According to r2SCAN on r2SCAN+rVV10 geometries, a C atom (bonded to 2 H and 2 C; one of 4 alike) of intact adsorbed HexSH on amorphous HfO2 surface with OH at an areal density of 6.7 nm⁻² (at a coverage of 0.84/nm²) (remark: one small patch, and a learned potential made the glass) has a Bader charge of C (ground state) of 0.06 e, a Bader charge of C (with the core hole, counting its charge) of -1.05 e, an adsorbate's gain of Bader electrons with the core hole (which overstates the charge transfer) of 0.07 and a range of the initial-state C 1s shifts over the like atoms (highest less lowest) of 0.69 eV.